First-principles data

tetragonal ordered Ge0.2Si0.8C (I-4m2)
functional: GFN1-xTB (tight binding)
remark: without LO-TO splitting
highest optical phonon frequency at Γ: 754 cm-1

trigonal In3P2As (P3m1)
functional: MACE-MPA-0 (machine-learned potential)
remark: without LO-TO splitting
highest optical phonon frequency at Γ: 322 cm-1

tetragonal PtZn3Se3Te (P4/mmm)
functional: PET-OMat-S (machine-learned potential)
remark: without LO-TO splitting
highest optical phonon frequency at Γ: 168 cm-1

InAlN2 (P3m1), -1% biaxial strain in the (0001) plane
functional: PBEsol
remark: without LO-TO splitting
highest optical phonon frequency at Γ: 717 cm-1

Sn3HfTi2O9 (P4mm)
functional: PBE
remark: without LO-TO splitting
highest optical phonon frequency at Γ: 878 cm-1

rhombohedral ordered Mg0.75Zn0.25O (R-3m), -1% uniaxial strain along [11-20]
functional: MACE-MPA-0 (machine-learned potential)
remark: without LO-TO splitting
highest optical phonon frequency at Γ: 583 cm-1

Fe3Al (Fm-3m)
functional: PBEsol
remark: without LO-TO splitting
highest optical phonon frequency at Γ: 369 cm-1

trigonal SnZn3O4 (P3m1)
functional: PBEsol
remark: without LO-TO splitting
highest optical phonon frequency at Γ: 537 cm-1